Computed values

## H4FeO2Br2 (space group C2/m, monoclinic)
PBEsol+DMFT results
theoretical bandgap: 3.2 eV

## C5N4 (space group R3c, rhombohedral), +1% biaxial strain in the (11-20) plane
HSE06+D3 results
theoretical bandgap: 7.7 eV

## ZrWV2C4 (space group C2/m)
GGA-PBEsol results
theoretical bandgap: 0.0 eV

## Mg2Cd3S5 (space group I-4m2, tetragonal)
BLYP results
theoretical bandgap: 1.7 eV

## NaBaHgSb (space group F-43m, cubic)
DD-RSH-CAM results
theoretical bandgap: 1.2 eV

## Ba5Bi2OTe (space group P4/mmm, tetragonal)
M06-SX results
theoretical bandgap: 0.9 eV

## Sc2SiO5 (space group Pnma, orthorhombic)
HSE06 results
theoretical bandgap: 6.1 eV

## Li5RhO4 (space group C2/m, monoclinic)
HSE12s results
theoretical bandgap: 2.3 eV

## MgCd3Te4 (space group P-43m)
HSE06 results
theoretical bandgap: 2.0 eV

## ScCr4C4 (space group I4/m, tetragonal)
vdW-DF-cx results
theoretical bandgap: 0.0 eV

## Cs2PdTe2 (space group Immm, orthorhombic)
HLE17 results
theoretical bandgap: 0.9 eV

## H8NC3Cl (space group P21/c, monoclinic), -1.2% uniaxial strain along [010]
DD-RSH-CAM results
theoretical bandgap: 9.4 eV

## SrCa7Ni4 (space group P1, triclinic), +4.5% biaxial strain in the (100) plane, other dimensions held
r²SCAN results
theoretical bandgap: 0.0 eV

## Fe2WCSn (space group P4/mmm, tetragonal), +2% biaxial strain in the (001) plane
BLYP results
theoretical bandgap: 0.0 eV

## C4H8N12S6 (space group P21/c)
rVV10 results
theoretical bandgap: 0.3 eV

## Pt3CuNiAl3 (space group I4mm, tetragonal)
mBEEF results
theoretical bandgap: 0.0 eV